HSE06 hybrid DFT gives interstitial H near the interface of ZrO2/SiO2 on Si(001) (1.0 Å into the Si from interface 1, the upper (001) face of Si against SiO2, bonded to 2 Si at charge +1, bonded to 1 Zr at charge -1) (remark: one site in one model; a lower state of another sort isn't counted; its depth differs with its charge; this method missed its lab check) an effective correlation energy U (charge 0) of -1.94 eV. DD-PBE0 gives a +2 charged peroxide defect (self-trapped holes) in amorphous indium gallium zinc oxide (In:Ga:Zn = 2:1:2) (on atoms within a few Å of an O site at the top of the valence band, originally bonded to Ga at 1.90 Å, Zn at 1.94 Å, Zn at 2.04 Å, In at 2.11 Å) (remark: a learned potential made the glass; not checked against measurements, and a related check on crystals missed; a single hole may be bound too weakly; one site in one model; includes a lasting rearrangement of the glass) an effective correlation energy U of -0.63 eV. TASK predicts that nitrogen vacancy (V_N) in the vicinity of the Al2O3/GaN(0001) interface (GaN side of interface 2, the N-face (000-1) of GaN facing Al2O3, 6.1 Å in, 4 Ga neighbours) (remark: one site in one model; the same calculation in HSE06 missed its lab check) has an effective correlation energy U (charge +1) of 2.71 eV and an effective correlation energy U (charge 0) of 0.07 eV. HISS predicts that an O2_i molecule in a-In-Ga-Zn-O at an In:Ga:Zn atomic ratio of 2:3:1 (void-adjacent site where it sits as triplet O2 in charge state 0, neither O bonded to a metal) (remark: a learned potential made the glass; not checked against measurements, and a related check on crystals missed; one site in one model) has an effective correlation energy U of -0.86 eV. TASK gives a near-interface Si vacancy in SiO2/Si0.75Ge0.25(001) with the Si0.75Ge0.25 strained to match Si (depth in Si0.75Ge0.25 = 8.9 Å relative to interface 2, first-shell neighbours 1×Ge, 3×Si) (remark: one site in one model; not converged with the cell's size; the same calculation in HSE06 missed its lab check) an effective correlation energy U (charge +1) of 0.34 eV. r2SCAN meta-GGA gives an ordinary Si-Si bond near the interface between SiO2 and Si(001) (model 2) (1.9 Å into the Si from interface 1, at a site bonded to 2 O + 2 Si) (remark: one site in one model; the same calculation in HSE06 missed its lab check) an effective correlation energy U (charge +1) of -1.31 eV. HSE06 (relaxed in HSE06) predicts that interstitial O in amorphous In-Ga oxide (In:Ga = 1:1) (at a site where it rests at charge 0 as a peroxide ion, with O bonded to Ga at 1.90 Å, In at 2.18 Å, In at 2.53 Å, and O bonded to In at 2.13 Å, In at 2.43 Å) (remark: a learned potential made the glass; not checked against measurements, and a related check on crystals missed; one site in one model) has an effective correlation energy U of -0.44 eV. HSE06 hybrid DFT gives Y on Hf's site near the interface of monoclinic HfO2(001) on amorphous SiO2 (0.9 Å into the monoclinic HfO2 layer from interface 2, 7-fold coordinated by O) (remark: one site in one model; this method missed its lab check) an effective correlation energy U (charge 0) of -0.09 eV. HISS predicts that a-In-Zn-O (In:Zn = 2:1) containing an O_i defect (at a site where it rests at charge 0 as a peroxide ion, with O bonded to Zn at 2.02 Å, In at 2.31 Å, and O bonded to In at 2.12 Å, Zn at 2.15 Å, Zn at 2.16 Å) (remark: a learned potential made the glass; not checked against measurements, and a related check on crystals missed; a single hole may be bound too weakly; one site in one model; a lower form of another sort isn't counted) has an effective correlation energy U of -1.43 eV. HSE06 hybrid DFT predicts that the N dopant at the O site of amorphous In-Ga-O with cation ratio In:Ga = 2:1 (O site, first shell in the undefected cell: 2 Ga at 1.92, 1.93 Å + 2 In at 2.12, 2.17 Å) (remark: a learned potential made the glass; not checked against measurements, and a related check on crystals missed; a single hole may be bound too weakly; one site in one model) has an effective correlation energy U of -0.55 eV. DD-PBE0 gives O_i in a-In-Ga-Zn-O (In:Ga:Zn = 3:1:2) (at a site where it rests at charge 0 as a peroxide ion, with O bonded to Zn at 2.02 Å, and O bonded to Zn at 1.93 Å, Ga at 1.98 Å, In at 2.39 Å) (remark: a learned potential made the glass; not checked against measurements, and a related check on crystals missed; a single hole may be bound too weakly; one site in one model) an effective correlation energy U of -0.44 eV. HSE06 hybrid DFT gives the O-site N dopant in amorphous InGaZnO (In/Ga/Zn = 1/1/2) (4-site average, replaced O surrounded by 2 Ga and 1 Zn) (remark: a learned potential made the glass; not checked against measurements, and a related check on crystals missed; a single hole may be bound too weakly) an effective correlation energy U of 0.18 eV.